Calculations on tetragonal TiZnN₂ [P4̄m2] with r2SCAN yield a volume of 11.9 Å³/atom.
Calculations on tetragonal Cr₅B₄ [P4̄m2] with r2SCAN yield a volume of 8.7 Å³/atom.
Calculations on monoclinic BaGe₂O₄ [P2₁/c] with r2SCAN yield a volume of 17.7 Å³/atom.
With r2SCAN, we obtain for hexagonal PdFe₃Sb₄ [P6₃/mmc] a volume of 19.1 Å³/atom.
Calculations on tetragonal VMn₂S₄ [I4/mmm] with r2SCAN+rVV10 yield a volume of 17.2 Å³/atom.
With r2SCAN, we obtain for orthorhombic AlBeBO₄ [Pnma] a volume of 7.4 Å³/atom.
Calculations on Sc2AlN3 [Pnma] with r2SCAN yield a volume of 13.4 Å³/atom.
Calculations on orthorhombic Bi₃AgRhTiCa [Pmm2] with r2SCAN yield a volume of 24.3 Å³/atom.
With r2SCAN+rVV10, we obtain for monoclinic CoZn₃Te₅ [Pm] a volume of 26.4 Å³/atom.
Calculations on tetragonal Cr₆B [P4₂/nmc] with r2SCAN yield a volume of 11.6 Å³/atom.
Calculations on Cu2PdGeO5 [P2/m] with r2SCAN yield a volume of 10.6 Å³/atom.
Calculations on orthorhombic Ge₄Se₃S [Pmn2₁] with r2SCANh yield a volume of 23.2 Å³/atom.
Calculations on monoclinic FeMn₃Ge₃ [Cm] with r2SCAN yield a volume of 15.4 Å³/atom.
Calculations on tetragonal PaRbS₃ [I4/mcm] with HSEsol yield a volume of 27.9 Å³/atom.
With r2SCAN, we obtain for orthorhombic Ti₄SiN₂ [Cmcm] a volume of 12.1 Å³/atom.
With r2SCAN, we obtain for orthorhombic InTiCo₂ [Pmma] a volume of 15.4 Å³/atom.